compound	symmetry	method	formation energy [eV per atom]	experiment
BBeNi4	P6222, #180	r²SCAN	-0.25	-
KMnO2	Pmc21, #26	r2SCAN+U	-1.95	-
NaGeVO5	Cc	r²SCAN	-2.19	-
Li7N2Br	P-6m2	r2SCAN+rVV10	-0.72	-
CsO4PbTl	P2/m, #10	r2SCAN+rVV10	-1.13	-
F4Mn	I4/mmm, #139	r²SCAN	-2.46	F4Mn (phase not stated): formation enthalpy -1108 kJ/mol (298 K)
K2PdTe2	Immm, #71	HSE	-0.96	-
DyHO	Pnma, #62	r²SCAN	-2.52	-
Ni3IrO6	R-3	r2SCAN+U	-1.01	-
Fe2Na3O5	P1, #1	r2SCAN+U	-1.67	-
AcBr6K3	P-6m2, #187	r2SCAN0	-2.19	-
AlCdN3Si	Cc, #9	HSEsol	-1.01	-